First-principles data

- CaY7N8 in Fm-3m, cubic: r²SCAN net spin moment 0.00 μB/atom
- ordered inverse spinel Mg2SnO4 in P4_122, tetragonal: r²SCAN net spin moment 0.00 μB/atom